formula & space group & method & remark & net magnetic moment [μB/atom] \\
\hline
Cu2TeSe3 & Cc & HSE06+D3 & - & 0.00 \\
In2Ti2O7 & Pnma & r2SCAN & - & 0.00 \\
monoclinic Ag$_{4}$Ir$_{3}$NbS$_{8}$O$_{32}$ & C2/m & r²SCANh & the magnetic order is undecided & 0.04 \\
Lu2MgNi9 & R3m & r2SCAN & - & 0.22 \\
rhombohedral Mo$_{2}$TaTi$_{2}$ & R$\bar{3}$m & r2SCAN & the magnetic order is undecided & 0.06 \\
tetragonal In$_{4}$CdCu & P4/mcc & r2SCAN & - & 0.00 \\
tetragonal Mn$_{3}$BeSr$_{8}$Ge$_{8}$O$_{4}$S$_{24}$ & I$\bar{4}$ & r2SCAN & the magnetic order is undecided & 0.10 \\
orthorhombic NiScGe & Pnma & r2SCAN & - & 0.00 \\